First-principles data

crystal; symmetry; case; functional; remark; result
AlZn2AgSc4; No. 166; -; DFT-HSE06; doubtful: it includes the strain energy of another functional's geometry; enthalpy of formation -0.40 eV per atom
ScCu5; F-43m; -; PET-MAD-S 1.6 (machine-learned potential); -; "longitudinal sound velocity vl (polycrystalline) 4.929 km/s; transverse elastic wave velocity in the polycrystal 2.657 km/s; θD^el 374.5 K"
GaCo4Sc5; No. 123; (110) surface, thickness t = 8.8 Å; PET-OMat-S (machine-learned potential); -; surface energy γ 1.44 J m-2
ZnCr2C; No. 194; -; DFT-PBEsol; -; electronic density of states near the Fermi level (within about 0.4 eV) 0.837 states/eV per atom
AlSc2N; No. 194; -; TASK; -; electronic density of states near the Fermi level (within about 0.4 eV) 0.448 states/eV per atom
Co3Ta; No. 139; substitutional molybdenum impurity at the tantalum site (Mo_Ta), 12.5% Mo-doped; DFT-r2SCAN; -; "electronic density of states near the Fermi level (within about 0.4 eV) 0.877 states/eV per atom; spin polarization ratio near the Fermi energy -61.15 %; total magnetization of the cell 22.58 μB; largest atomic spin magnetic moment 1.332 μB"
VGaO2; -; (11-20) film, about 8 Å thick (on the ordered crystal's own axes); LDA+U; -; electron work function 4.22 eV
Rh2O3(II)-type Fe2O3; Pbcn; Zn substituting for Fe, 1 in 16; DFT-r2SCAN; -; largest atomic spin magnetic moment 4.079 μB
Ir4Sc2Mg2B; No. 139; substitutional tin impurity at the magnesium site (Sn_Mg), substitution level 1/8; DFT-PBEsol; -; electronic density of states near the Fermi level (within about 0.4 eV) 0.305 states/eV per atom
IrGaO4; I41md; C substituting for O (next to 2 Ga and 1 Ir), 12.5% C; DFT-r2SCAN; -; electronic density of states near the Fermi level (within about 0.4 eV) 0.363 states/eV per atom
BaAg2O2; I41/amd; -; SevenNet-0 (machine-learned potential); -; enthalpy of formation -1.18 eV per atom
PbFrSb; No. 12; (110) surface, thickness t = 8.6 Å; SG4; -; ionization potential 3.35 eV
Ga2Co3V; No. 123; (101) surface, thickness t = 10.4 Å; DFT (LDA); doubtful: it includes the strain energy of another functional's geometry; surface energy γ 2.61 J m-2
Au2CuSn3; Cmcm; (110) surface, 8.3 Å film; SG4; -; electron work function 4.28 eV
ilmenite-type zinc metagermanate; No. 148; substitutional cobalt impurity at the zinc site (Co_Zn), 25% Co-doped; PBEsol+SOC; -; "total magnetization of the cell 2.996 μB; largest atomic spin magnetic moment 2.564 μB; magnitude of the largest atomic orbital magnetic moment 0.151 μB"
Y2RuAgC; P4/mmm; Cd substituting for Ag, 1 in 6; DFT-r2SCAN; -; electronic density of states near the Fermi level (within about 0.4 eV) 0.418 states/eV per atom